Calculated properties

gaseous Si(NMe2)3(NEtMe), name: tris(dimethylamino)(ethylmethylamino)silane
functional: binary-encounter-Bethe (BEB) theory on G0W0 levels//ωB97X-D3(BJ)
remark: not checked against measurements
σ_ion (total, electron impact, 8 eV): 0.00715 Å²
σ_ion (total, electron impact, 10 eV): 1.14 Å²
σ_ion (total, electron impact, 12 eV): 2.49 Å²
σ_ion (total, electron impact, 15 eV): 6.28 Å²
σ_ion (total, electron impact, 20 eV): 15.3 Å²
σ_ion (total, electron impact, 30 eV): 28.5 Å²

polar o-phase (Pca21) Hf0.5Zr0.5O2 (111) layer between two grounded Pt (111) contacts, 6 cation planes thick, ordered alloy, fcc Pt strained to fit the film, abrupt single-domain model, polarization counted from cubic fluorite, with 1/2 O removed and 1/2 N added for each outermost cation at its top interface, polarized away from the top interface
functional: r²SCAN+rVV10
remark: the same calculation in HSE06 missed its lab check
Φn (P pointing away from the interface): 2.06 eV
electron Schottky barrier height with polarization pointing toward the interface: 2.31 eV
Schottky barrier for holes ΦBp (P away from the contact): 2.54 eV
hole SBH at the interface on the head side of the polarization vector: 2.29 eV

I atom transfer from adsorbed AlFI2 to the Al-terminated Ni2Al3(10-11) surface, leaving AlFI*
functional: harmonic transition-state theory on optB88-vdW//rev-vdW-DF2
remark: the same calculation in rev-vdW-DF2 missed its lab check on barriers
log10(kf/s⁻¹) at 200 °C: 8.5
log10(kf/s⁻¹) at 300 °C: 9.1
log10(kf/s⁻¹) at 400 °C: 9.6
lg(k_rev/s⁻¹) at 300 °C, site-normalised, unit coverages: 8.3
log10 of the fraction of gas-phase collisions with the surface that lead to reaction at 300 °C: 0.0

reaction Co(iPr-amd)2(g) + CH3CH2OH(g) → Co(s) + 2 HiPr-amd(g) + CH3CHO(g), HiPr-amd: N,N'-diisopropylacetamidine, iPr-amd: N,N'-diisopropylacetamidinate
functional: r²SCAN+rVV10//rev-vdW-DF2
remark: this method missed its lab check, putting depositions too far uphill
reaction energy (electronic): -0.34 eV
reaction free energy ΔG(T = 200 °C, pi = 1 bar for each gas): -1.39 eV
reaction free energy ΔG(T = 300 °C, pi = 1 bar for each gas): -1.59 eV
reaction free energy ΔG(T = 400 °C, pi = 1 bar for each gas): -1.80 eV

corundum (aluminum(III) oxide), Ir_Al center, charge +1, spin 1/2, about C3 symmetry, nucleus: Al with 6 O at 1.83 to 2.01 Å, 2.85 Å from the atom with the most spin, mean of 3 alike
functional: r²SCAN on HSE06 geometries
remark: the isotropic part lacks core polarization
isotropic component of the aluminum-27 hyperfine interaction: 5.99 MHz
²⁷Al anisotropic hyperfine constant b (A∥ = a + 2b): 0.91 MHz

the reaction Ni(Cp)* → Ni* + (Cp)* on Ni/Si-terminated NiSi(111) precovered with 10.4 O per nm², 1.16 nm² cell
functional: r²SCAN+rVV10//rev-vdW-DF2
remark: the same calculation in rev-vdW-DF2 missed its lab check on clean surfaces' barriers; the surface itself rearranges; the layer rearranges into a lower form than its reference; an adsorbed state may be short-lived; the layer has a lower arrangement that the search missed; the saddle has no imaginary mode on a rigid slab; counts from the reactant's rearranged layer; the top may be too high, as its layer is in a higher form than the reactant's; the search may have missed a lower arrangement of the layer; may include a further rebuilding of the surface
activation energy (Ea) relative to the adsorbed reactant state: 0.56 eV

near-interface hydrogen interstitial in a-Al2O3/bixbyite-In2O3(001), 1.2 Å into the amorphous Al2O3 from interface 1, bonded to 1 O at charge +1, bonded to 2 In at charge -1
functional: DFT-HSE06
remark: one site in one model; shallow levels aren't counted
stable net charge for EF anywhere between Ev and Ec of bixbyite In2O3: 1 e

rhodium (111) surface, bare before adsorption, with 12.1 × 10¹⁴ F atoms/cm² adsorbed, reaction F(g) → F(surface), 0.75 nm² cell
functional: RPBE//r²SCAN+rVV10
remark: r2SCAN+rVV10 missed its lab check; a rebuilt layer, which a real surface needn't reach; r2SCAN+rVV10's magnetism here may be an artefact
mean ΔE_rxn from zero up to this coverage: -2.93 eV

O vacancy plus H close to the interface between orthorhombic-phase Hf0.5Zr0.5O2(100) and amorphous SiO2, 1.9 Å into the amorphous SiO2 from interface 1
functional: DFT-r2SCAN
remark: one site in one model; the passivant doesn't stay bonded at the defect; the same calculation in HSE06 missed its lab check
trap level Et(+1/-1) referenced to EV of orthorhombic Hf0.5Zr0.5O2: 3.31 eV

gaseous CoCl2(NHMe2), name: dichloro(dimethylamine)cobalt
functional: binary-encounter-Bethe (BEB) theory on Hartree-Fock orbitals with an ωB97M-V threshold
remark: not checked against measurements
electron collisional ionisation rate coefficient in a Maxwellian plasma with kT_e = 2 eV: 2.8e-16 m³/s
electron collisional ionisation rate coefficient in a Maxwellian plasma with kT_e = 3 eV: 2.7e-15 m³/s
electron collisional ionisation rate coefficient in a Maxwellian plasma with kT_e = 5 eV: 1.9e-14 m³/s

titanium disilicide (Cmcm, no. 63), P_i center, most stable site, P takes a site of Si and pushes that atom out, P next to 2 Si and 6 Ti, host Si displaced off the lattice sites, P taken from P2 gas
functional: DFT-r2SCAN
remark: not checked against measurements; the lowest interstitial has a host atom off its site, which may take a high barrier to reach; in the undisturbed crystal it would dissolve less, bind to vacancies more strongly and perhaps move faster
solution energy without ZPE correction: 3.49 eV
solution energy E_sol including zero-point energy: 3.52 eV

polar orthorhombic (Pca21) HfO2 with Eu on 6.25% of the cation sites and compensating vacancies on 1.56% of the O sites, stress-free, one quasi-random Hf30Eu2O63 cell, uniform polarization reversal through the tetragonal structure
functional: r²SCAN+rVV10
remark: the tetragonal structure is distorted; 4f levels left out
V‡ per cation site: 33.66 Å³
calculated band gap Eg (at the transition state): 4.27 eV

a-InZnO (In:Zn = 1:2), O atom (bonded to 2 In and 2 Zn; 2.41 Å from the defect) at interstitial H (charge -1; as H on metal; nearest metals Zn at 1.8 Å, In at 1.9 Å, In at 2.3 Å, Zn at 2.8 Å and Zn at 3.2 Å)
functional: DFT-r2SCAN
remark: such values missed their lab check; a learned potential made the glass; usually not the lowest form at this charge; includes a lasting rearrangement of the glass
¹⁷O quadrupolar coupling constant C_Q: 2.82 MHz
asymmetry ηQ of the quadrupole coupling tensor: 0.72

bixbyite diindium trioxide (Ia-3, no. 206), H_i-Mo_In associate, on the In site with 6 O neighbours at a mean 2.19 Å, net spin 1 μB at charge +3 and 2 μB at charge +2
functional: DD-r²SCAN
remark: a lower electronic state was found; the pair isn't bound at some charges; such barriers missed their lab check, and real ones can be far lower
Marcus barrier for electron capture in charge state +3: 0.00 eV

gas-phase dissociative ionization e⁻ + CrO2(NMe2)2 → CrO2(NMe2) + NMe2⁺ (rearranged) + 2 e⁻
functional: r²SCAN-D4//ωB97X-D3(BJ)
remark: not checked against measurements; the double hybrid and the other functionals disagree
thermochemical onset at 0 K: 8.56 eV

rhombohedral perovskite lanthanum aluminium oxide, Zn_Al center, in its lowest form at each charge
functional: DFT-HSE06
remark: rough, as the host's stress is far from linear; the supercell may bias an open shell's anisotropy; it may have changed its form; not checked against measurements
Fermi level above EV at which the stable charge state changes between 0 and -1, for a hydrostatic volume change of -1.5%: 0.511 eV

the first intermediate in the aqueous cleavage of the Si-O bond of Si(OSiH3)2(O⁻)-OSiH3 (a cluster model of SiO2 in an alkali) by water (helped by H3PO4), 3 further explicit waters, etchant at 1 mol/L, associative path; at this point: adduct
functional: B3LYP-D4/C-PCM
r(Si–O_leaving): 1.676 angstrom

HfO2 (Pca21), La on Hf's site next to interstitial H, charge +1, spin 1/2, about C1 symmetry, nucleus: O with 3 Hf at 2.03 to 2.15 Å, 4.54 Å from the atom with the most spin
functional: PBEsol on HSE06 geometries
remark: a lower, rearranged state exists; the electron may be partly the host's own
isotropic hyperfine parameter a for ¹⁷O: -2.48 MHz
axial component of the ¹⁷O hyperfine tensor, (A∥ − A_iso)/2: -6.68 MHz
¹⁷O nuclear quadrupole coupling e²Qq/h: 1.05 MHz
site spin magnetisation (Voronoi-cell integration): 0.042 electrons

unpassivated TiN(100) surface, reaction TaCl5 → TaCl4* + Cl* (dissociative adsorption), 1.16 nm² cell
functional: r²SCAN+rVV10
Bader charge on the reacting Ti atom in the transition state: 1.85 e
Bader charge on the reacting Ta atom in the transition state: 1.94 e
Bader charge on the reacting Cl atom in the transition state: -0.69 e

N vacancy near the interface of a Si3N4 layer on the polar faces of Al0.25Ga0.75N, 5.3 Å into the amorphous Si3N4 from interface 2, the N face, (000-1), of Al0.25Ga0.75N against Si3N4, total charge +2, reaction: H in the N vacancy → the vacancy + H on a nearby anion
functional: HISS
remark: one path at one site in one model; the products have a lower arrangement; not checked against measurements
ΔE = E_final − E_initial: 0.37 eV

ZrO2 on Al2O3 (both amorphous), O atom (bonded to 3 Al at 1.73 to 1.82 Å; 4.3 Å from the defect's centre; 3.0 Å into the amorphous Al2O3 from the interface) at an O vacancy (charge +1; spin moment 1 μB; 0.5 Å into the amorphous Al2O3 from the interface) in a stack
functional: PBEsol ΔSCF on HSE06 geometries
remark: atoms' shifts narrowly missed their lab check; one small model of the interface; the mean of any spin-split line
change in the same atom's O 1s binding energy on introducing the defect: 0.00 eV

ruthenium monosilicide (Pm-3m, no. 221), sodium impurity atoms dissolved, rich limits set by the pure elements or spontaneous vacancies, ignoring other compounds
functional: optB86b-vdW on r²SCAN geometries
remark: the same calculation in r2SCAN missed its lab check; this route is in doubt
activation energy for Ru-vacancy-mediated diffusion at equilibrium under Ru-rich conditions, referenced to the most stable site: 7.11 eV
activation energy for Ru-vacancy-mediated diffusion at equilibrium under Si-rich conditions, referenced to the most stable site: 5.31 eV

nitrogen at a Σ = 7 (111) twist boundary in an fcc copper bicrystal, one solute atom per 1.16 nm²
functional: RPBE
remark: the same calculation in r2SCAN missed its lab check
segregation energy from interstitial solution in bulk copper to the energetically most favourable site (negative if bound): -0.54 eV

protolysis transition state (MoI4 + HN(CH3)2 → Mo(N(CH3)2)I3 + HI, gas phase), triplet path
functional: ωB97X-D3(BJ)
absolute frequency of the imaginary mode: 821 1/cm
Hirshfeld fragment charge (first reactant): -0.15 e
sum of atomic spin populations over the first reactant: 1.94